Computed values

Q: What does MS-PBEl give for MgCdY6Zn4 (No. 123)?
A: The computed bandgap energy is 0.00 eV.